PBEsol gives InGa3Sb4 (P3m1) an E_f of -0.08 eV atom⁻¹.
PBEsol gives La2Mn2O3Te2 (I4/mmm) (under biaxial strain of -0.8% in the (100) plane) a magnetization M of 0.00 Bohr magnetons per atom.
vdW-DF3-opt2 gives GePTe3 (R-3) (+3% biaxial strain in the (0001) plane, other dimensions held) a strain-induced change in total energy of 13.61 meV atom⁻¹ and a mean biaxial stress (tension positive) of 2.351 GPa.
PBEsol gives InGa3Al2Sb6 (C222) an E_f of -0.11 eV atom⁻¹.